Computed values

Q: What does r2SCAN+rVV10//rev-vdW-DF2 give for the reaction Ni(EtCp)2* → Ni(EtCp)* + (EtCp)* on Ni/Si-terminated NiSi(111) precovered with 3.9 I per nm² (1.54 nm² cell) (remark: the same calculation in rev-vdW-DF2 missed its lab check on clean surfaces' barriers; the barrier may be too high, as the path starts above the reactants' lowest state)?
A: The transition-state energy relative to the adsorbed reactant is 1.25 eV.

Task: estimate the rev-vdW-DF2 result for the surface reaction cyclo[C(CH3)(SiH)CHCHCHCH]* → (MeCp)* + SiH* over Si-terminated HfSi(210), axis setting b < c < a (remark: this method missed its lab check).
Answer: transition-state energy relative to the adsorbed reactant 0.55 eV

Q: What does optB88-vdW//rev-vdW-DF2 give for the reaction CH3N* → CH3* + N* on Pt(111) (remark: the same calculation in rev-vdW-DF2 missed its lab check)?
A: The transition-state energy relative to the adsorbed reactant is 1.79 eV.

Task: estimate the r2SCAN+rVV10//rev-vdW-DF2 result for the reaction Mo((CH3)3CNH)((CH3)3CN)(NH)* → Mo((CH3)3CNH)((CH3)3CN)N* + H* on Mo/N-terminated β-Mo2N(001) (remark: the same calculation in rev-vdW-DF2 missed its lab check).
Answer: transition-state energy relative to the adsorbed reactant 0.90 eV

Task: estimate the optB88-vdW//rev-vdW-DF2 result for the elementary step Al(CH3)3* + * → Al(CH3)2* + CH3* on Rh(100) (remark: the same calculation in rev-vdW-DF2 missed its lab check; it probably has a faster way to split).
Answer: transition-state energy relative to the adsorbed reactant 0.01 eV and Ea,app (from the gas-phase reactant) -2.19 eV

Task: estimate the optB88-vdW//rev-vdW-DF2 result for the reaction (CH3)2NNH2* → N(CH3)2* + NH2* on Mo(110) precovered with 4.5 N(CH3)2 per nm² (1.12 nm² cell) (remark: the same calculation in rev-vdW-DF2 missed its lab check on clean surfaces' barriers; the layer rearranges into a higher form than its reference, and a lower one may exist; only an estimate, as no saddle converged).
Answer: transition-state energy relative to the adsorbed reactant 0.52 eV and TS energy shift, covered minus clean surface, gas-referenced 1.42 eV

Q: What does rev-vdW-DF2 give for cleavage of Al(CH3)BrCl* into Al(CH3)Cl* + Br* on a D0₂₃ ZrAl3(110) slab terminated by Al (remark: this method missed its lab check)?
A: The transition-state energy relative to the adsorbed reactant is 0.05 eV and the Ea,app (from the gas-phase reactant) is -1.94 eV.

Q: What does rev-vdW-DF2 give for the reaction Ru(acac)3* → Ru(CH3C(O)CC(CH3)O)(acac)2* + H* on Al-terminated RuAl(100) precovered with 22.3 Ru per nm² (1.61 nm² cell, acac: acetylacetonate) (remark: this method missed its lab check on clean surfaces' barriers; the search may have missed a lower arrangement of the layer)?
A: The transition-state energy relative to the adsorbed reactant is 1.06 eV and the Ea,app (from the gas-phase reactant) is -6.24 eV.

Task: estimate the rev-vdW-DF2 result for O2* → 2 O* over amidinate-covered Ir(111) at a Me-amd density of 2.5 nm⁻² (1.61 nm² cell, Me-amd: N,N'-dimethylacetamidinate) (remark: this method missed its lab check on clean surfaces' barriers; an adsorbed state may be short-lived).
Answer: transition-state energy relative to the adsorbed reactant 0.05 eV

Q: What does r2SCAN+rVV10//rev-vdW-DF2 give for the reaction Mo((CH3)3CN)2(N(CH3)2)2* → Mo((CH3)3CN)(N(CH3)2)2* + (CH3)3CN* on Si-terminated Mo5Si3(110) (remark: the same calculation in rev-vdW-DF2 missed its lab check)?
A: The transition-state energy relative to the adsorbed reactant is 0.98 eV and the Ea,app (from the gas-phase reactant) is -1.62 eV.

Q: What does optB88-vdW//rev-vdW-DF2 give for the reaction AlH(CH3)2* → AlH(CH3)* + CH3* on Al/Co-terminated CoAl(110) precovered with 6.6 Cl per nm² (0.91 nm² cell) (remark: the same calculation in rev-vdW-DF2 missed its lab check on clean surfaces' barriers; the barrier may be too high, as the path starts above the reactants' lowest state; further bonds break past the saddle)?
A: The transition-state energy relative to the adsorbed reactant is 0.54 eV and the Ea,app (from the gas-phase reactant) is -1.45 eV.

Task: estimate the rev-vdW-DF2 result for the elementary step Si(CH3)3* → Si(CH3)2* + CH3* over Al/Cu-terminated η2-CuAl(001) with lattice axes ordered b < c < a (remark: this method missed its lab check).
Answer: transition-state energy relative to the adsorbed reactant 0.86 eV

Task: estimate the optB88-vdW//rev-vdW-DF2 result for acac dissociation from adsorbed Al(acac)I2 to AlI2* + acac* on Al-terminated NiAl(100) (acac: acetylacetonate) (remark: the same calculation in rev-vdW-DF2 missed its lab check; a lower path, on which other bonds change too, may exist; only an estimate, as no saddle converged).
Answer: transition-state energy relative to the adsorbed reactant 0.80 eV and Ea,app (from the gas-phase reactant) -3.09 eV

Task: estimate the rev-vdW-DF2 result for the elementary step *HCOOH → *HCOO + *H on Ru(0001) in the presence of 1.9 adsorbed MeCp per nm² (surface cell area 1.59 nm²) (remark: this method missed its lab check on clean surfaces' barriers).
Answer: transition-state energy relative to the adsorbed reactant 0.23 eV and reverse activation energy relative to the separately adsorbed products 1.63 eV

Task: estimate the rev-vdW-DF2 result for the reaction H2* → 2 H* on Al/Sc-terminated Al3Sc(111) precovered with 6.0 I per nm² (surface cell area 1.16 nm²) (remark: this method missed its lab check on clean surfaces' barriers).
Answer: transition-state energy relative to the adsorbed reactant 0.43 eV, reverse activation energy relative to the separately adsorbed products 0.99 eV and Ea,app (from the gas-phase reactant) 0.38 eV

Q: What does r2SCAN+rVV10//rev-vdW-DF2 give for the reaction AlH(CH3)2* → AlH(CH3)* + CH3* on Al-terminated γ-TiAl(110) precovered with 10.2 CH3 per nm² (surface cell area 1.37 nm²) (remark: the same calculation in rev-vdW-DF2 missed its lab check on clean surfaces' barriers; the surface itself rearranges; an adsorbed state may be short-lived; it may split as it lands; the layer has a lower arrangement that the search missed; the energy of spin polarization is rev-vdW-DF2's; the layer rearranges into a higher form than its reference, and a lower one may exist; may include a further rebuilding of the surface; the slab's lower magnetic state isn't used)?
A: The transition-state energy relative to the adsorbed reactant is 3.08 eV.

Q: What does optB88-vdW//rev-vdW-DF2 give for the reaction TiCpCl3* → Ti(cyclo[CCHCHCHCH])Cl3* + H* on Al-terminated Al3Ti(110) precovered with 8.6 Cl per nm² (surface cell area 1.4 nm²) (remark: the same calculation in rev-vdW-DF2 missed its lab check on clean surfaces' barriers; the surface itself rearranges; an adsorbed state may be short-lived; the layer rearranges into a higher form than its reference, and a lower one may exist; may include a further rebuilding of the surface; the layer is metastable)?
A: The transition-state energy relative to the adsorbed reactant is 2.16 eV.

Task: estimate the rev-vdW-DF2 result for the reaction HfH(cyclo[CCHCHCHCH])Cl* → HfHCl* + cyclo[CCHCHCHCH]* on Hf/N-terminated HfN(100) (remark: this method missed its lab check; DFT didn't follow the whole path).
Answer: transition-state energy relative to the adsorbed reactant 2.12 eV

Q: What does RPBE//rev-vdW-DF2 give for cyclo[C(CHC)CHCHCHCH](ads) → cyclo[C(CHC)CCHCHCH](ads) + H(ads) over Al-terminated Ni2Al3 (10-11)?
A: The transition-state energy relative to the adsorbed reactant is 1.34 eV.

Q: What does r2SCAN+rVV10//rev-vdW-DF2 give for the reaction ScCp3* → Sc(cyclo[CCHCHCHCH])Cp2* + H* on Sc/Si-terminated ScSi(010) (axes c < a < b) (remark: the same calculation in rev-vdW-DF2 missed its lab check; an adsorbate's ring lies on the surface, and has nearly left its metal)?
A: The transition-state energy relative to the adsorbed reactant is 0.43 eV.

Task: estimate the RPBE//rev-vdW-DF2 result for H2* → 2 H* on Si-terminated tetragonal WSi2(112) with 12.1 O atoms per nm² preadsorbed (surface cell area 1.24 nm²) (remark: the surface itself rearranges; the barrier may be too high, as the path starts above the reactants' lowest state; the layer rearranges into a higher form than its reference, and a lower one may exist; may include a further rebuilding of the surface).
Answer: transition-state energy relative to the adsorbed reactant 1.07 eV

Task: estimate the r2SCAN+rVV10//rev-vdW-DF2 result for the reaction Si3H8* → SiH3SiHSiH3* + H* on Si-terminated NiSi2(111) precovered with 15.6 Ni per nm² (1.15 nm² cell) (remark: the same calculation in rev-vdW-DF2 missed its lab check on clean surfaces' barriers; an adsorbate has partly split; it may split as it lands; the barrier may be far too high, as the path may not begin at the reactant's lowest pose).
Answer: transition-state energy relative to the adsorbed reactant 0.59 eV

Q: What does optB88-vdW//rev-vdW-DF2 give for the reaction Pt(CH3)2(CO)2* → Pt(CH2)(CH3)(CO)2* + H* on Si-terminated PtSi(011) (axes b < a < c) precovered with 2.5 H per nm² (surface cell area 1.58 nm²) (remark: the same calculation in rev-vdW-DF2 missed its lab check on clean surfaces' barriers; it may split as it lands)?
A: The transition-state energy relative to the adsorbed reactant is 1.46 eV.

Task: estimate the RPBE//rev-vdW-DF2 result for the reaction Al(CH3)3* → Al(CH3)2* + CH3* on Al-terminated θ-CuAl2(001) precovered with 3.8 (Cp) per nm² (1.83 nm² cell) (remark: the surface itself rearranges; the barrier may be far too high, as the path may not begin at the reactant's lowest pose; the layer rearranges into a higher form than its reference, and a lower one may exist; the search may have missed a lower arrangement of the layer).
Answer: transition-state energy relative to the adsorbed reactant 2.23 eV